WCr10 in C2/m, +1% biaxial strain in the (010) plane by HSE06 -> theoretical bandgap 0.00 eV
cubic Ba2NaO6Br in Fm-3m, no. 225, on the lattice of NaBa2O6I by PBE0@PBE -> theoretical bandgap 3.25 eV
HfTiAu2 in C2/m, +1.2% uniaxial strain along [100] by r²SCAN -> theoretical bandgap 0.00 eV
monoclinic Mg2B3 in C2/m, no. 12, on the lattice of Mg2C3 by HSE06 (remark: doubtful: a control may not isolate what it is meant to, or may not be quite as described) -> theoretical bandgap 0.00 eV
tetragonal HBr in I4mm, no. 107 by HSE06@PBE -> theoretical bandgap 5.41 eV
BaLa2SnO6 in P4/mmm by HSEsol -> theoretical bandgap 0.00 eV
ZrVCu2Ga4 in P4mm, -3% uniaxial strain along [100] by HSE12s -> theoretical bandgap 0.00 eV
tetragonal Sn2TiMnLa in I-4m2, no. 119 by PBEsol (remark: doubtful) -> theoretical bandgap 0.00 eV